* wurtzite Al0.67Sc0.33N(0001) capacitor with short-circuited Al(111) electrodes, 8 cation planes thick, ordered alloy with zigzag chains of the rarer cation, fcc Al strained to fit the film, abrupt single-domain model, with 1/3 O added for each outermost cation at its top interface, polarized away from the top interface: TASK on r2SCAN+rVV10 geometries (remark: not checked against measurements; an electrode reconstructed; an electrode reconstructed in the reference capacitor) change in conduction band offset at the top electrode relative to the stoichiometric interface 1.14 eV
* a shorted capacitor of polar (Pca21) Hf0.5Zr0.5O2 (111) between Ru(0001) electrodes, 6 cation planes thick, ordered alloy, hcp Ru strained to fit the film, abrupt single-domain model, polarization counted from cubic fluorite, with La in place of all the outermost cations and 1/2 O removed for each outermost cation at its top interface, polarized away from the top interface: TASK on r2SCAN+rVV10 geometries (remark: not checked against measurements) change in conduction band offset at the top electrode relative to the stoichiometric interface 0.65 eV
* orthorhombic (Pca2_1) Hf0.5Zr0.5O2(001) ferroelectric capacitor with W(110) electrodes at zero bias, 8 cation planes thick, ordered alloy, bcc W strained to fit the film, abrupt single-domain model, polarization counted from cubic fluorite, with Y in place of all the outermost cations and 1/2 O removed for each outermost cation at its top interface, polarized toward the top interface: TASK on r2SCAN+rVV10 geometries (remark: not checked against measurements) change in conduction band offset at the top electrode relative to the stoichiometric interface -1.04 eV
* orthorhombic (Pca2_1) Hf0.5Zr0.5O2(001) ferroelectric capacitor with Mo(110) electrodes at zero bias, 8 cation planes thick, ordered alloy, bcc Mo strained to fit the film, abrupt single-domain model, polarization counted from cubic fluorite, with Ti in place of all the outermost cations at its top interface, polarized away from the top interface: PBEsol on r2SCAN+rVV10 geometries (remark: not checked against measurements) change in conduction band offset at the top electrode relative to the stoichiometric interface -0.29 eV
* P4mm PbTiO3(001) slab between two RuO2-terminated SrRuO3(001) electrodes held at the same potential, 17 cation planes thick, ending in PbO, cubic perovskite SrRuO3 strained to fit the film, abrupt single-domain model, with Ba in place of all the outermost cations at its top interface, polarized away from the top interface: RPBE on r2SCAN+rVV10 geometries (remark: not checked against measurements; sensitive to spin; a band edge is near the Fermi level in r2SCAN+rVV10, so carriers may spill into the film; a band edge is near the Fermi level in r2SCAN+rVV10, so carriers may spill into the film in the reference capacitor) change in conduction band offset at the top electrode relative to the stoichiometric interface 0.21 eV
* short-circuited Pt/PbTiO3/Pt heterostructure (tetragonal P4mm film, all layers (001)-oriented), 17 cation planes thick, ending in PbO, fcc Pt strained to fit the film, single domain, with Ba in place of all the outermost cations at its top interface, polarized away from the top interface: r2SCAN+rVV10 (remark: not checked against measurements; an interface reacted) change in conduction band offset at the top electrode relative to the stoichiometric interface 0.25 eV
* P4mm BaTiO3(001) slab between two RuO2-terminated SrRuO3(001) electrodes held at the same potential, 17 cation planes thick, ending in BaO, cubic perovskite SrRuO3 strained to fit the film, abrupt single-domain model, with Ca in place of all the outermost cations at its top interface, polarized toward the top interface: RPBE on r2SCAN+rVV10 geometries (remark: not checked against measurements; sensitive to spin; a band edge may be pinned at the Fermi level; sensitive to spin in the reference capacitor) change in conduction band offset at the top electrode relative to the stoichiometric interface 0.05 eV